| compound | system | method | remark | result |
|---|---|---|---|---|
| rutile titanium dioxide | Ti-site W (WTi), charge +1, spin 1/2, about D2h symmetry, nucleus: Ti with 6 O at 1.93 to 1.99 Å, 2.98 Å from the atom with the most spin, mean of 2 alike | DD-PBE0 on HSE06 geometries | - | net spin on the atom (in its Voronoi cell) 0.054 electrons |
| amorphous Al₂O₃ with 7.2 OH per 100 Å² of surface | Mo(CO)6 adsorbed on a full inhibitor layer of HCOOH (bound by HCOOH + OH* → CHO2* + H2O; 4.5 per nm²), less one molecule per cell,, 1.11 nm² supercell | transition-state theory on HSE06-D3(BJ)//r²SCAN+rVV10 | not checked against measurements; one patch of a glass that a learned potential made; the slab has a lower form; with estimated vibrations | Arrhenius activation energy of molecular desorption (250 °C) 0.63 eV; log10 of the rate constant of molecular desorption in s⁻¹ (150 °C) 8.9; log10 of the rate constant of molecular desorption in s⁻¹ (250 °C) 10.4; log10 of the rate constant of molecular desorption in s⁻¹ (350 °C) 11.3 |
| amorphous SiO₂ with 4.1 OH per 100 Å² of surface | reaction O-H* + Ru(tmm)(CO)3 → O-Ru(CO)3(tmm·H)* (Ru(tmm)(CO)3 = tricarbonyl(trimethylenemethane)ruthenium) at a full inhibitor layer of pivalic acid (bound by tBuCOOH + OH* → C5H9O2* + H2O; 2.8 per nm²), less one molecule per cell,, 1.45 nm² periodic slab, gas held at 10 Pa | transition-state theory on rev-vdW-DF2//r²SCAN+rVV10 | not checked against measurements; an unconfirmed saddle; one patch of a glass that a learned potential made; the slab has a lower form; with estimated vibrations | Arrhenius activation energy of the reaction from the adsorbed state (250 °C) 1.53 eV; log10 of the rate constant of the reaction from the adsorbed state in s⁻¹ (250 °C) -1.9; log10 of the reverse rate constant in s⁻¹ (250 °C) 1.9; log10 of the forward rate per site in s⁻¹, ignoring the reverse reaction (250 °C) -10.2 |
| gaseous CF3CH2OH⁺ | doublet, cation of: 2,2,2-trifluoroethanol | ωB97X-D3(BJ) | - | Hirshfeld charge on the OH group 0.23 e; Hirshfeld charge on the CH2 group 0.36 e; Hirshfeld charge on the C atom that bears no H 0.32 e; Hirshfeld charge on each F atom 0.03 e; Hirshfeld spin population on the OH group 0.26; Hirshfeld spin population on the CH2 group 0.24 |